We ran DFT (PBE) on SrSnS2 [P21/c] (on the lattice of BaSnS2) and found that its hole conductivity effective mass (directional harmonic mean) is 0.276 m_0.
We ran LAK on Mg3ZnS4 [C2/m] (-2.4% biaxial strain in the (010) plane) and found that its hole conductivity effective mass (directional harmonic mean) is 0.688 m_0.
When ordered W0.5Mo0.5SSe [#8] (+3.6% uniaxial strain along [001], other dimensions held) is calculated with mBJ, the hole conductivity effective mass (directional harmonic mean) is 0.709 m_0.
We ran GLLB-SC on GeSi2N4 [Cc] (-2.25% biaxial strain in the (001) plane) (remark: doubtful) and found that its hole conductivity effective mass (directional harmonic mean) is 1.437 m_0.
When Zn6S5Se [#156] (-1% biaxial strain in the (0001) plane) is calculated with DFT (PBEsol), the hole conductivity effective mass (directional harmonic mean) is 0.401 m_0, the elastic strain energy is 2.470 meV atom⁻¹ and the mean biaxial stress (tension positive) is -1.590 GPa.
We ran LAK on Ni3Rb2S4 [#69] (-0.75% uniaxial strain along [010]) (remark: doubtful) and found that its hole conductivity effective mass (directional harmonic mean) is 1.857 m_0.
When ordered Sn0.75Si0.25C [#215] is calculated with DFT (PBEsol), the hole conductivity effective mass (directional harmonic mean) is 0.496 m_0.
We ran SCAN on ordered In0.5Al0.5YN2 [#115] (remark: doubtful) and found that its hole conductivity effective mass (directional harmonic mean) is 1.759 m_0.
We ran LAK on inverse spinel Mg2SnO4 [Imma] (remark: doubtful) and found that its hole conductivity effective mass (directional harmonic mean) is 2.207 m_0.
When Zr2ScKO6 [#25] is calculated with DFT-LDA (remark: doubtful), the hole conductivity effective mass (directional harmonic mean) is 1.867 m_0.
We ran DFT (PBEsol) on Sn2PbBaO6 [#123] (remark: doubtful) and found that its hole conductivity effective mass (directional harmonic mean) is 1.484 m_0.
When SnGe3O8 [Cmmm] (+2.4% uniaxial strain along [010]) is calculated with DFT (PBEsol), the hole conductivity effective mass (directional harmonic mean) is 1.404 m_0, the elastic strain energy is 6.665 meV atom⁻¹ and the stress along the uniaxial loading direction (positive for tension) is 8.844 GPa.
We ran DFT (PBE) on Zn2Cd3MgS6 [#156] and found that its hole conductivity effective mass (directional harmonic mean) is 0.436 m_0.
We ran DFT (PBE) on hieratite (potassium hexafluorosilicate) (+0.8% uniaxial strain along [001]) (remark: doubtful) and found that its hole conductivity effective mass (directional harmonic mean) is 6.352 m_0.
When FeKSe2 [#15] (+0.75% biaxial strain in the (001) plane) is calculated with DFT (PBEsol) (remark: doubtful: the gap is so narrow that the bands may be inverted), the hole conductivity effective mass (directional harmonic mean) is 0.968 m_0.
When ScGa2AlO6 [R3] is calculated with DFT (PBEsol), the hole conductivity effective mass (directional harmonic mean) is 2.047 m_0.